Calculated properties

Sr3In2Ge in Cmcm was studied in r²SCAN, where its states at the Fermi level per eV per atom of its element (Sr 4d) equals 0.33, its states at the Fermi level per eV per atom of its element (In 5s) equals 0.017, its states at the Fermi level per eV per atom of its element (In 5p) equals 0.54, its states at the Fermi level per eV per atom of its element (Ge 4s) equals 0.002 and its states at the Fermi level per eV per atom of its element (Ge 4p) equals 0.22.
Within r²SCAN, Ba2Bi2O5 in P4/mmm is found to have a states at the Fermi level per eV per atom of its element (Ba 5d) of 0.034, a states at the Fermi level per eV per atom of its element (Bi 6s) of 0.042, a states at the Fermi level per eV per atom of its element (Bi 6p) of 0.061 and a states at the Fermi level per eV per atom of its element (O 2p) of 0.028.
SrMg5Ga2 in No. 71 was studied in r²SCAN, where its states at the Fermi level per eV per atom of its element (Sr 4d) equals 0.55, its states at the Fermi level per eV per atom of its element (Ga 4s) equals 0.030 and its states at the Fermi level per eV per atom of its element (Ga 4p) equals 0.65.
La2Pd2In3 in C2/m was studied in r²SCAN, where its states at the Fermi level per eV per atom of its element (La 5d) equals 1.02, its states at the Fermi level per eV per atom of its element (La 4f) equals 0.099, its states at the Fermi level per eV per atom of its element (Pd 4d) equals 0.17, its states at the Fermi level per eV per atom of its element (In 5s) equals 0.056 and its states at the Fermi level per eV per atom of its element (In 5p) equals 0.44.